{"compound": "Au-Sn compound AuSn", "space_group": "P6_3/mmc", "system": "NiAs structure, sheared on the (10-10) plane in the [-12-10] direction, all other stresses zero", "method": "RPBE", "Cauchy shear stress at 1.4% shear strain [GPa]": 0.18, "Cauchy shear stress at 3.5% shear strain [GPa]": 0.41, "Cauchy shear stress at 7% shear strain [GPa]": 0.74, "Cauchy shear stress at 10.5% shear strain [GPa]": 1.09, "Cauchy shear stress at 14% shear strain [GPa]": 1.43, "Cauchy shear stress at 17.5% shear strain [GPa]": 1.73}
{"compound": "LiF", "space_group": "Fm-3m", "system": "in shear on (111) along [11-2], other stresses relaxed", "method": "DFT-PBEsol", "remark": "past the first instability in r2SCAN", "Cauchy shear stress at 21% shear strain [GPa]": 8.55, "Cauchy shear stress at 24.5% shear strain [GPa]": 9.34, "Cauchy shear stress at 28% shear strain [GPa]": 9.95, "Cauchy shear stress at 31.5% shear strain [GPa]": 10.4, "Cauchy shear stress at 35% shear strain [GPa]": 10.7, "Cauchy shear stress at 38.5% shear strain [GPa]": 10.7}
{"compound": "GaAs (gallium arsenide)", "space_group": "F-43m", "system": "periodically ordered alloy containing 1 Si_As per 8 As lattice sites, charge-neutral Ga8As7Si cell with F-43m symmetry, sheared on the (111) plane in the [11-2] direction, remaining stresses relaxed to zero", "method": "RPBE", "Cauchy shear stress at 1.4% shear strain [GPa]": 0.35, "Cauchy shear stress at 3.5% shear strain [GPa]": 0.86, "Cauchy shear stress at 7% shear strain [GPa]": 1.68, "Cauchy shear stress at 10.5% shear strain [GPa]": 2.47, "Cauchy shear stress at 14% shear strain [GPa]": 3.18, "Cauchy shear stress at 17.5% shear strain [GPa]": 3.78}
{"compound": "MgF2 (magnesium fluoride)", "space_group": "P4_2/mnm", "system": "rutile structure, shear on the (001) plane in the [010] direction, remaining stresses relaxed to zero", "method": "RPBE", "Cauchy shear stress at 1.4% shear strain [GPa]": 0.68, "Cauchy shear stress at 3.5% shear strain [GPa]": 1.69, "Cauchy shear stress at 7% shear strain [GPa]": 3.37, "Cauchy shear stress at 10.5% shear strain [GPa]": 5.02, "Cauchy shear stress at 14% shear strain [GPa]": 6.60, "Cauchy shear stress at 17.5% shear strain [GPa]": 8.13}
{"compound": "Nb", "space_group": "Im-3m", "system": "(110)[1-10] shear loading, all other σij = 0", "method": "DFT-r2SCAN", "remark": "past the first instability in r2SCAN", "Cauchy shear stress at 22.8% shear strain [GPa]": 8.81, "Cauchy shear stress at 24.5% shear strain [GPa]": 8.51}
{"compound": "Co", "space_group": "Fm-3m", "system": "(111)[-1-12] shear loading, all other σij = 0", "method": "DFT-PBEsol", "Cauchy shear stress at 1.4% shear strain [GPa]": 1.31, "Cauchy shear stress at 3.5% shear strain [GPa]": 3.37, "Cauchy shear stress at 7% shear strain [GPa]": 6.80, "Cauchy shear stress at 10.5% shear strain [GPa]": 10.3, "Cauchy shear stress at 14% shear strain [GPa]": 14.0}
{"compound": "InP", "space_group": "F-43m", "system": "ordered alloy with Mg on 1 of 8 In sites, neutral In7MgP8 cell of symmetry F-43m, in shear on (111) along [11-2], other stresses relaxed", "method": "DFT-PBEsol", "Cauchy shear stress at 21% shear strain [GPa]": 2.77, "Cauchy shear stress at 24.5% shear strain [GPa]": 3.00, "Cauchy shear stress at 28% shear strain [GPa]": 3.17, "Cauchy shear stress at 31.5% shear strain [GPa]": 3.22, "Cauchy shear stress at 33.2% shear strain [GPa]": 3.17, "Cauchy shear stress at 35% shear strain [GPa]": 2.94}
{"compound": "CoFe", "space_group": "Pm-3m", "system": "in shear on (110) along [001], other stresses relaxed", "method": "DFT-PBEsol", "remark": "past the first instability in PBEsol", "Cauchy shear stress at 21% shear strain [GPa]": 20.3, "Cauchy shear stress at 24.5% shear strain [GPa]": 20.7, "Cauchy shear stress at 28% shear strain [GPa]": 20.4, "Cauchy shear stress at 31.5% shear strain [GPa]": 19.5}
{"compound": "Mo2C (molybdenum carbide)", "space_group": "Pbcn", "system": "ζ-Fe2N type, a < c < b, (010)[001] shear, other stresses relaxed", "method": "DFT-r2SCAN", "remark": "past the first instability in r2SCAN", "Cauchy shear stress at 21% shear strain [GPa]": 19.8, "Cauchy shear stress at 21.9% shear strain [GPa]": 19.8}
{"compound": "Ru", "space_group": "Fm-3m", "system": "relaxed (111)[11-2] shear, constant hydrostatic P = 8 GPa, stress and strain measured from the pressurized state", "method": "DFT-PBEsol", "Cauchy shear stress at 1.4% shear strain [GPa]": 2.29, "Cauchy shear stress at 3.5% shear strain [GPa]": 5.66, "Cauchy shear stress at 7% shear strain [GPa]": 11.5}
{"compound": "HfN (hafnium nitride)", "space_group": "Fm-3m", "system": "(111)[11-2] shear loading, all other σij = 0", "method": "RPBE", "Cauchy shear stress at 1.4% shear strain [GPa]": 2.43, "Cauchy shear stress at 3.5% shear strain [GPa]": 6.00, "Cauchy shear stress at 7% shear strain [GPa]": 11.5, "Cauchy shear stress at 10.5% shear strain [GPa]": 16.8, "Cauchy shear stress at 14% shear strain [GPa]": 21.8, "Cauchy shear stress at 17.5% shear strain [GPa]": 25.9}
{"compound": "ZnO (zinc oxide)", "space_group": "P6_3mc", "system": "wurtzite, (0001)[1-100] shear under constant 2 GPa hydrostatic tension, other stress components relaxed, stress and strain relative to the hydrostatic state", "method": "RPBE", "Cauchy shear stress at 36.8% shear strain [GPa]": 8.30}
{"compound": "Ge", "space_group": "Fd-3m", "system": "periodically ordered alloy containing 1 O_Ge per 16 Ge lattice sites, neutral Imm2 Ge15O cell, (111)[11-2] shear, other stress components relaxed", "method": "DFT-r2SCAN", "remark": "the cell distorts with no load, and only one orientation of that was followed", "Cauchy shear stress at 21% shear strain [GPa]": 4.46, "Cauchy shear stress at 24.5% shear strain [GPa]": 4.56, "Cauchy shear stress at 28% shear strain [GPa]": 4.56, "Cauchy shear stress at 31.5% shear strain [GPa]": 4.36}
{"compound": "Si", "space_group": "P63/mmc", "system": "hexagonal-diamond structure, in shear on (0001) along [1-100], other stresses relaxed", "method": "DFT-PBEsol", "Cauchy shear stress at 1.4% shear strain [GPa]": 0.66, "Cauchy shear stress at 3.5% shear strain [GPa]": 1.65, "Cauchy shear stress at 7% shear strain [GPa]": 3.27, "Cauchy shear stress at 10.5% shear strain [GPa]": 4.78, "Cauchy shear stress at 14% shear strain [GPa]": 6.10, "Cauchy shear stress at 17.5% shear strain [GPa]": 7.07}
{"compound": "Zr", "space_group": "P6_3/mmc", "system": "(10-10)[-12-10] shear loading, all other σij = 0", "method": "RPBE", "Cauchy shear stress at 8.8% shear strain [GPa]": 2.32, "Cauchy shear stress at 10.5% shear strain [GPa]": 1.89}
{"compound": "ZrN (zirconium nitride)", "space_group": "Fm-3m", "system": "relaxed (110)[1-10] shear, constant hydrostatic P = 4 GPa, stress and strain measured from the pressurized state", "method": "RPBE", "Cauchy shear stress at 1.4% shear strain [GPa]": 2.85, "Cauchy shear stress at 3.5% shear strain [GPa]": 7.15, "Cauchy shear stress at 7% shear strain [GPa]": 14.1, "Cauchy shear stress at 10.5% shear strain [GPa]": 20.0}